First-principles data

DFT-PBEsol gives cubic RbCdIrH6 (F-43m) a ΔHf of -0.10 eV/atom.
PET-OMat-S (machine-learned potential) predicts that monoclinic HgSc2Se2Te2 (C2) (keeping the HgGa2Se2Te2 lattice) (remark: without LO-TO splitting) has a highest-frequency Γ mode without LO–TO splitting of 291 cm⁻¹.
DFT-r2SCAN gives rhombohedral PdNi2Sn4 (R-3m) (remark: without LO-TO splitting) a highest-frequency Γ mode without LO–TO splitting of 213 cm⁻¹.
HSEsol gives trigonal NbTaCN (P31m) a D(E) averaged from about 0.4 eV below to about 0.4 eV above EF of 0.266 states/eV per atom.
r2SCAN+D3(BJ) gives Hf4SiP (I422) a D(E) averaged from about 0.2 eV below to about 0.2 eV above EF of 0.304 states/eV per atom.
MS1 gives ZrAg2In (P4mm) a ΔHf of -0.17 eV/atom.
r2SCAN+SOC predicts that orthorhombic Ge2Sn2Si3C (Amm2) (remark: doubtful: the cell and its end members may not have kept one structure) has an alloy formation enthalpy from the Amm2 parent compounds Ge2Si5C and Ge2Sn5C of -2.888 meV/atom.
HLE17 predicts that Tl2O2ClI (Pmm2) (+1.2% biaxial strain in the (001) plane) has a theoretical Eg^dir of 0.351 eV.
DFT-PBEsol gives tetragonal Fr2AsCl5 (I4mm) (+0.75% equibiaxial strain in (001)) a strain-induced change in total energy of 0.184 meV/atom and an average in-plane stress (tensile positive) of 0.105 GPa.
DFT-PBEsol predicts that trigonal Hg6S2SeTe3 (P3m1) has a ΔHf of -0.14 eV/atom.
DFT-r2SCAN predicts that monoclinic ScInAl2N4 (C2/m) (remark: doubtful) has a harmonic mean of the directional hole effective masses of 0.571 m₀.
HSE12s gives tetragonal YIn2Al (P4/mmm) a theoretical band gap of 0.00 eV.
DFT-r2SCAN predicts that rhombohedral AlBN2 (R3m) (P = 6 GPa) (remark: doubtful) has a κph ∥ c at 300 K of 46.89 W/(m K).
PET-OMat-S (machine-learned potential) predicts that cubic TiMnRhPb (F-43m) (remark: without LO-TO splitting) has a highest-frequency Γ mode without LO–TO splitting of 206 cm⁻¹.
HSE06+BSE predicts that cubic Li6PO5I (F-43m) (keeping the Li6PO5Br lattice) has a ground-state direct-exciton binding energy of 0.740 eV, a lowest dipole-allowed exciton energy of 6.494 eV and a RI at 589 nm (incl. excitons) of 1.862.
PBEsol+D3(BJ) predicts that monoclinic MgCdZn2TeS3 (Cm) has a theoretical band gap of 1.06 eV.